cubic WTi in Fd-3m, no. 227 was studied in HSE03 (remark: doubtful), where its mean Fermi velocity equals 4.849 10⁵ m/s. Within r²SCAN+SOC, monoclinic GeSiC in Cm, no. 8 is found to have an energy of formation of 0.37 eV/atom. TiAuZnIn in F-43m was studied in DFT-PBEsol, where its elastic constant C44 equals 48.12 GPa, its Drude plasma energy (mean over directions) equals 3.289 eV, its resistivity times mean free path, ρλ (mean over directions) equals 15.72 10⁻¹⁶ Ω m² and its Poisson's ratio (Hill average) equals 0.422. Within PBEsol+DMFT, rhombohedral BaPd2Sn in R-3m, no. 166 is found to have a computed band gap of 0.00 eV. Within HISS, hexagonal YNiRh in P-6m2, no. 187 is found to have an elastic Debye temperature of 289.7 K. Within PET-OMat-S (machine-learned potential), tetragonal Ta3Ti3N4 in P4mm, no. 99 is found to have a bulk modulus of 238 GPa. Within PBEsol+D3, tetragonal SrCu2O2 in I41/amd, no. 141 (-2% [001] uniaxial strain) is found to have an energy relative to the unstrained cell of 3.106 meV/atom and a uniaxial stress, positive in tension of -3.660 GPa. trigonal CdZn2Te3 in P3m1, no. 156 was studied in DFT-r2SCAN, where its volume equals 30.7 Å³/atom. Within DSH, tetragonal Li2TlPO4 in I-42m, no. 121 (-1% [100] uniaxial strain) is found to have a computed smallest direct gap of 5.743 eV. Within AM05, hexagonal Sr2NiCuAs2 in P-6m2, no. 187 is found to have an energy of formation of -0.77 eV/atom. tetragonal CuAgCdGeTe4 in I-4, no. 82 was studied in HISS, where its computed band gap equals 0.99 eV. SiPtO4 in I41md was studied in SevenNet-l3i5 (machine-learned potential) (remark: doubtful: the cell is unstable against strain in DFT), where its elastic constant C11 equals 430.7 GPa, its elastic constant C12 equals 37.68 GPa, its elastic constant C13 equals 163.2 GPa, its elastic constant C33 equals 586.5 GPa and its elastic constant C44 equals 126.3 GPa.